First-principles data

compound & system & functional & remark & result \\
\hline
the reaction ZrCl4* + AlI3* → AlClI3* + ZrCl3* on Al-terminated D023-ZrAl3(110) & - & harmonic transition-state theory on RPBE//rev-vdW-DF2 & a lower path, on which other bonds change too, may exist; a much lower path may exist; further bonds break past the saddle & common logarithm of the rate constant of the forward reaction in s⁻¹ per site, at 200 °C and unit coverages -10.1; common logarithm of the rate constant of the forward reaction in s⁻¹ per site, at 300 °C and unit coverages -6.0; common logarithm of the rate constant of the forward reaction in s⁻¹ per site, at 400 °C and unit coverages -3.1; common logarithm of the rate constant of the back reaction in s⁻¹ per site, at 300 °C and unit coverages 4.4 \\
reaction RuCp2* + H* → Ru(Cp)* + CpH* on Ru(10-15) precovered with 11.8 H per nm² & surface cell area 1.69 nm² & harmonic transition-state theory on optB88-vdW//rev-vdW-DF2 & the same calculation in rev-vdW-DF2 missed its lab check on clean surfaces' barriers; an adsorbate's ring lies on the surface, and has nearly left its metal; the barrier may be far too high, as the path may not begin at the reactant's lowest pose; the barrier may be too low, as DFT didn't follow the whole path; DFT didn't follow the whole path; may be too fast, as any rise to the separated fragments isn't counted & common logarithm of the rate constant of the forward reaction in s⁻¹ per site, at 200 °C and unit coverages -2.4; common logarithm of the rate constant of the forward reaction in s⁻¹ per site, at 300 °C and unit coverages 0.5; common logarithm of the rate constant of the forward reaction in s⁻¹ per site, at 400 °C and unit coverages 2.5 \\
reaction AlH2(dmap)* → AlH(dmap)* + H* on Al-terminated Ni2Al3(10-11) & dmap: 1-dimethylamino-2-propoxide & harmonic transition-state theory on RPBE//rev-vdW-DF2 & - & log10 k$_f$(200 °C) in s⁻¹ 8.8; log10 k$_f$(300 °C) in s⁻¹ 9.6; log10 k$_f$(400 °C) in s⁻¹ 10.2; common logarithm of the rate constant of the back reaction in s⁻¹ per site, at 300 °C and unit coverages 8.6; reactive sticking coefficient at 300 °C (log10) 0.0 \\
reaction Ir(C2H4)2(Cp)* → Ir(C2H4)2* + (Cp)* on Ir(111) precovered with 1.9 (Cp) per nm² & surface cell area 1.61 nm² & harmonic transition-state theory on RPBE//rev-vdW-DF2 & the layer has a lower arrangement that the search missed; the path may rise further; only an estimate, as no saddle converged; may be too fast, as any rise to the separated fragments isn't counted; the reactant is unbound in this method, so this means little & log10 k$_f$(200 °C) in s⁻¹ -4.6; log10 k$_f$(300 °C) in s⁻¹ -1.6; log10 k$_f$(400 °C) in s⁻¹ 0.5 \\
reaction Mo(CH2CHCH2)Cp(CO)2* → Mo(CH2CCH2)Cp(CO)2* + H* on Mo(321) precovered with 10.8 NH per nm² & surface cell area 1.67 nm² & harmonic transition-state theory on RPBE//rev-vdW-DF2 & an adsorbed state may be short-lived; it may split as it lands; may be too fast, as any rise to the separated fragments isn't counted; the reactant is unbound in this method, so this means little & log10 k$_f$(200 °C) in s⁻¹ -2.5; log10 k$_f$(300 °C) in s⁻¹ 0.1; log10 k$_f$(400 °C) in s⁻¹ 1.9 \\
loss of one H atom from adsorbed CH$_3$CCHCCH$_3$ to the Co/Si-terminated CoSi$_2$(110) surface, leaving CH$_3$CCHCCH$_2$* and H* & - & harmonic transition-state theory on r2SCAN+rVV10//rev-vdW-DF2 & the same calculation in rev-vdW-DF2 missed its lab check on barriers & log10 k$_f$(200 °C) in s⁻¹ 2.8; log10 k$_f$(300 °C) in s⁻¹ 4.5; log10 k$_f$(400 °C) in s⁻¹ 5.7; common logarithm of the rate constant of the back reaction in s⁻¹ per site, at 300 °C and unit coverages 6.3 \\
dissociation of adsorbed SiF$_2$I into SiFI* and F* on Si-terminated Mo$_5$Si$_3$(110) & - & harmonic transition-state theory on rev-vdW-DF2 & this method missed its lab check on barriers & log10 k$_f$(200 °C) in s⁻¹ 6.4; log10 k$_f$(300 °C) in s⁻¹ 7.5; log10 k$_f$(400 °C) in s⁻¹ 8.3; common logarithm of the rate constant of the back reaction in s⁻¹ per site, at 300 °C and unit coverages 7.8 \\
bond scission of adsorbed Al(C2H5)Cl2 that gives AlCl2* and C2H5* on the Al-terminated (100) surface of NiAl & - & harmonic transition-state theory on optB88-vdW//rev-vdW-DF2 & the same calculation in rev-vdW-DF2 missed its lab check on barriers & log10 k$_f$(200 °C) in s⁻¹ 5.8; log10 k$_f$(300 °C) in s⁻¹ 6.8; log10 k$_f$(400 °C) in s⁻¹ 7.6; common logarithm of the rate constant of the back reaction in s⁻¹ per site, at 300 °C and unit coverages 7.1; reactive sticking coefficient at 300 °C (log10) 0.0 \\
CCHCHCC* → CHCHC* + C2* on Si/Ti-terminated Ti$_5$Si$_3$(0001) & - & harmonic transition-state theory on r2SCAN+rVV10//rev-vdW-DF2 & the same calculation in rev-vdW-DF2 missed its lab check on barriers; run without spin, with rev-vdW-DF2's change with spin added; the program warned about an electronic state & log10 k$_f$(200 °C) in s⁻¹ 2.0; log10 k$_f$(300 °C) in s⁻¹ 3.9; log10 k$_f$(400 °C) in s⁻¹ 5.3 \\
cyclo[CH(SiCl$_2$)CHCHCHCH](ads) → cyclo[CH(SiCl)CHCHCHCH](ads) + Cl(ads) on Si-terminated HfSi(210) (axis convention b < c < a) & - & harmonic transition-state theory on rev-vdW-DF2 & this method missed its lab check on barriers & log10 k$_f$(200 °C) in s⁻¹ 12.3; log10 k$_f$(300 °C) in s⁻¹ 12.4; log10 k$_f$(400 °C) in s⁻¹ 12.4; common logarithm of the rate constant of the back reaction in s⁻¹ per site, at 300 °C and unit coverages 8.6 \\
CH$_3$CH$_2$C* → CH$_3$CHC* + H* on Rh(100) & - & harmonic transition-state theory on rev-vdW-DF2 & this method missed its lab check on barriers & log10 k$_f$(200 °C) in s⁻¹ 7.7; log10 k$_f$(300 °C) in s⁻¹ 8.6; log10 k$_f$(400 °C) in s⁻¹ 9.3; common logarithm of the rate constant of the back reaction in s⁻¹ per site, at 300 °C and unit coverages 7.8 \\
the reaction Ta(CH3)Cl2* → TaCl2* + CH3* on N-terminated ε-TaN(10-11) & - & harmonic transition-state theory on RPBE//rev-vdW-DF2 & - & log10 k$_f$(200 °C) in s⁻¹ 1.6; log10 k$_f$(300 °C) in s⁻¹ 3.5; log10 k$_f$(400 °C) in s⁻¹ 4.8; common logarithm of the rate constant of the back reaction in s⁻¹ per site, at 300 °C and unit coverages 0.6 \\
reaction SiH3CH3* → SiH2CH3* + H* on Si-terminated MnP-type RhSi(011) (axes b < a < c) precovered with 8.8 CH3 per nm² & surface cell area 1.58 nm² & harmonic transition-state theory on r2SCAN+rVV10//rev-vdW-DF2 & the same calculation in rev-vdW-DF2 missed its lab check on clean surfaces' barriers; the layer rearranges into a lower form than its reference; the layer has a lower arrangement that the search missed; the barrier may be too high, as the path starts above the reactants' lowest state; counts from the reactant's rearranged layer; the top may be too high, as its layer is in a higher form than the reactant's; the search may have missed a lower arrangement of the layer & log10 k$_f$(200 °C) in s⁻¹ -3.0; log10 k$_f$(300 °C) in s⁻¹ -0.8; log10 k$_f$(400 °C) in s⁻¹ 0.8 \\
COOH* dissociation to CO$_2$* and H* on C54-phase TiSi$_2$(131) with mixed Si/Ti termination (indexed with a < b < c) & - & harmonic transition-state theory on optB88-vdW//rev-vdW-DF2 & the same calculation in rev-vdW-DF2 missed its lab check on barriers & log10 k$_f$(200 °C) in s⁻¹ 9.8; log10 k$_f$(300 °C) in s⁻¹ 10.3; log10 k$_f$(400 °C) in s⁻¹ 10.7; common logarithm of the rate constant of the back reaction in s⁻¹ per site, at 300 °C and unit coverages 4.0 \\
reaction of adsorbed cyclo[CH(O)CHCHCHCHCH] with adsorbed O to adsorbed cyclo[CCHCH(O)CHCHCH] and OH on W(110) & - & harmonic transition-state theory on RPBE//rev-vdW-DF2 & - & common logarithm of the rate constant of the forward reaction in s⁻¹ per site, at 200 °C and unit coverages -2.9; common logarithm of the rate constant of the forward reaction in s⁻¹ per site, at 300 °C and unit coverages -0.1; common logarithm of the rate constant of the forward reaction in s⁻¹ per site, at 400 °C and unit coverages 1.9; common logarithm of the rate constant of the back reaction in s⁻¹ per site, at 300 °C and unit coverages 6.8 \\
reaction Cu(CF2C(O)CHC(CF3)O)(cod)* → Cu(cod)* + CF2C(O)CHC(CF3)O* on Al/Cu-terminated η2-CuAl(001) (axes b < c < a) & cod: 1,5-cyclooctadiene & harmonic transition-state theory on RPBE//rev-vdW-DF2 & - & log10 k$_f$(200 °C) in s⁻¹ 13.0; log10 k$_f$(300 °C) in s⁻¹ 13.1; log10 k$_f$(400 °C) in s⁻¹ 13.1; common logarithm of the rate constant of the back reaction in s⁻¹ per site, at 300 °C and unit coverages 4.8 \\
reaction AlH3(N(CH3)3)* → AlH3* + N(CH3)3* on Al/Co-terminated CoAl(110) precovered with 6.6 Cl per nm² & surface cell area 0.91 nm² & harmonic transition-state theory on r2SCAN+rVV10//rev-vdW-DF2 & the same calculation in rev-vdW-DF2 missed its lab check on clean surfaces' barriers; the layer rearranges into a higher form than its reference, and a lower one may exist; no saddle was found on the path; the slab's lower magnetic state isn't used; may be too fast, as any rise to the separated fragments isn't counted & log10 k$_f$(200 °C) in s⁻¹ 4.9; log10 k$_f$(300 °C) in s⁻¹ 6.9; log10 k$_f$(400 °C) in s⁻¹ 8.3 \\
the reaction Ni(CH3N(CH3)CH2CHN(CH3)CH3)Cl2* → NiCl2* + CH3N(CH3)CH2CHN(CH3)CH3* on Ni(111) & - & harmonic transition-state theory on RPBE//rev-vdW-DF2 & the barrier may be far too high, as the path may not begin at the reactant's lowest pose & log10 k$_f$(200 °C) in s⁻¹ 2.2; log10 k$_f$(300 °C) in s⁻¹ 4.1; log10 k$_f$(400 °C) in s⁻¹ 5.4; common logarithm of the rate constant of the back reaction in s⁻¹ per site, at 300 °C and unit coverages 5.0 \\
dissociation of adsorbed Ni(CH$_2$CHCH$_2$)$_2$ into adsorbed Ni(CH$_2$CHCH$_2$)(CH$_2$CHCH) and H on N(CH$_3$)$_2$-precovered Ni/Si-terminated NiSi(111) (2.6 N(CH$_3$)$_2$/nm²) & surface cell area 1.16 nm² & harmonic transition-state theory on r2SCAN+rVV10//rev-vdW-DF2 & the same calculation in rev-vdW-DF2 missed its lab check on clean surfaces' barriers; the layer rearranges into a higher form than its reference, and a lower one may exist; may be too fast, as any rise to the separated fragments isn't counted & log10 k$_f$(200 °C) in s⁻¹ 6.3; log10 k$_f$(300 °C) in s⁻¹ 7.3; log10 k$_f$(400 °C) in s⁻¹ 8.0 \\
the reaction H2* + Cl* → HCl* + H* on Ru/Si-terminated CsCl-type RuSi(110) precovered with 8.2 Cl per nm² & 0.97 nm² cell & harmonic transition-state theory on optB88-vdW//rev-vdW-DF2 & the same calculation in rev-vdW-DF2 missed its lab check on clean surfaces' barriers; the layer rearranges into a higher form than its reference, and a lower one may exist; the surface itself rearranges; the layer has a lower arrangement that the search missed; the search may have missed a lower arrangement of the layer & common logarithm of the rate constant of the forward reaction in s⁻¹ per site, at 200 °C and unit coverages 2.6; common logarithm of the rate constant of the forward reaction in s⁻¹ per site, at 300 °C and unit coverages 4.3; common logarithm of the rate constant of the forward reaction in s⁻¹ per site, at 400 °C and unit coverages 5.6 \\
reaction Cu(cyclo[CH2CH2CHCHCH2CHCHCH])(hfac)* → Cu(hfac)* + cyclo[CH2CH2CHCHCH2CHCHCH]* on Al/Cu-terminated θ-CuAl2(101) & hfac: hexafluoroacetylacetonate & harmonic transition-state theory on r2SCAN+rVV10//rev-vdW-DF2 & the same calculation in rev-vdW-DF2 missed its lab check on barriers; a bond is so stretched that an adsorbate may be little more than its pieces & log10 k$_f$(200 °C) in s⁻¹ 8.5; log10 k$_f$(300 °C) in s⁻¹ 9.2; log10 k$_f$(400 °C) in s⁻¹ 9.7 \\
the reaction CHOH* → COH* + H* on Hf/N-terminated HfN(100) & - & harmonic transition-state theory on r2SCAN+rVV10//rev-vdW-DF2 & the same calculation in rev-vdW-DF2 missed its lab check on barriers & log10 k$_f$(200 °C) in s⁻¹ 0.5; log10 k$_f$(300 °C) in s⁻¹ 2.6; log10 k$_f$(400 °C) in s⁻¹ 4.1; common logarithm of the rate constant of the back reaction in s⁻¹ per site, at 300 °C and unit coverages 4.1 \\
the reaction Mo(NH2)(PF3)4* → Mo(NH)(PF3)4* + H* on Mo/N-terminated β-Mo2N(001) & - & harmonic transition-state theory on RPBE//rev-vdW-DF2 & - & log10 k$_f$(200 °C) in s⁻¹ 2.1; log10 k$_f$(300 °C) in s⁻¹ 4.1; log10 k$_f$(400 °C) in s⁻¹ 5.5 \\
reaction Co(acac)2* → Co(acac)* + acac* on Co/Si-terminated CoSi(100) precovered with 10.2 H per nm² & 1.56 nm² cell, acac: acetylacetonate & harmonic transition-state theory on r2SCAN+rVV10//rev-vdW-DF2 & the same calculation in rev-vdW-DF2 missed its lab check on clean surfaces' barriers; the energy of spin polarization is rev-vdW-DF2's; DFT didn't follow the whole path; the slab's lower magnetic state isn't used; may be too fast, as any rise to the separated fragments isn't counted; may be off by tenths of an eV, from the treatment of spin; may be bound too weakly, as this method favours another spin & log10 k$_f$(200 °C) in s⁻¹ -4.7; log10 k$_f$(300 °C) in s⁻¹ -1.3; log10 k$_f$(400 °C) in s⁻¹ 1.0 \\
reaction TiBr$_4$* → TiBr$_3$* + Br* on Al-terminated Al$_3$Ti(110) precovered with 3.6 CH$_3$CH(CH$_2$)CH$_3$ per nm² & surface cell area 1.4 nm² & harmonic transition-state theory on RPBE//rev-vdW-DF2 & the program warned about an electronic state; an adsorbed state may be short-lived; the layer rearranges into a higher form than its reference, and a lower one may exist; may be too fast, as any rise to the separated fragments isn't counted; the reactant is unbound in this method, so this means little & log10 k$_f$(200 °C) in s⁻¹ -21.2; log10 k$_f$(300 °C) in s⁻¹ -15.5; log10 k$_f$(400 °C) in s⁻¹ -11.5 \\
reaction Sc(MeCp)* → Sc* + (MeCp)* on Sc/Si-terminated ScSi(010) (axes c < a < b) & - & harmonic transition-state theory on rev-vdW-DF2 & this method missed its lab check on barriers; the saddle has no imaginary mode on a rigid slab; DFT didn't follow the whole path & log10 k$_f$(200 °C) in s⁻¹ 0.5; log10 k$_f$(300 °C) in s⁻¹ 2.5; log10 k$_f$(400 °C) in s⁻¹ 3.9; common logarithm of the rate constant of the back reaction in s⁻¹ per site, at 300 °C and unit coverages 8.9 \\
CCHCHCHO* → CHCHCHC* + O* on Pt(111) & - & harmonic transition-state theory on optB88-vdW//rev-vdW-DF2 & the same calculation in rev-vdW-DF2 missed its lab check on barriers & log10 k$_f$(200 °C) in s⁻¹ -3.3; log10 k$_f$(300 °C) in s⁻¹ -0.4; log10 k$_f$(400 °C) in s⁻¹ 1.6; common logarithm of the rate constant of the back reaction in s⁻¹ per site, at 300 °C and unit coverages 3.6 \\